First-principles data

We ran r²SCAN ΔSCF on r²SCAN+rVV10 geometries on a C atom (bonded to 3 F and C; one of 2 alike) of intact adsorbed hexafluoroacetylacetone (enol) on a-Al2O3 functionalized with OH at 7.2 groups/nm² (θ = 0.90 nm⁻²) (remark: not checked against measurements; one small patch, and a learned potential made the glass; the surface is metastable, as it has a lower form) and found that its initial-state part of the C 1s shift (relative to C bonded to 3 F and C in gaseous Hhfac, 1.34, 1.34, 1.34 and 1.52 Å from its heavy neighbours) is -0.34 eV.